{"compound": "(011) surface of antipolar orthorhombic (Pbca) ZrO2", "system": "long axis a, with water at a chemical potential of -1.0 eV from a free molecule's energy at 0 K, lowest termination found", "method": "r2SCAN+rVV10", "remark": "not checked against measurements", "water coverage [H2O per nm²]": 8.1}